Rh in solid solution in WSi$_{2}$ (I4/mmm) (Δμ$_{i}$ ≤ 0 and vacancy E$_{f}$ ≥ 0 as the only bounds on the rich limits, no limits from other compounds) was studied in PBEsol on r2SCAN geometries (remark: the same calculation in r2SCAN missed its lab check; may not be converged with the cell's size; this route is in doubt), where its equilibrium activation energy of diffusion by W vacancies, from its most stable site (W-rich) equals 9.59 eV, its equilibrium activation energy of diffusion by Si vacancies, from its most stable site (W-rich) equals 2.91 eV, its equilibrium activation energy of diffusion by W vacancies, from its most stable site (Si-rich) equals 8.25 eV and its equilibrium activation energy of diffusion by Si vacancies, from its most stable site (Si-rich) equals 5.59 eV.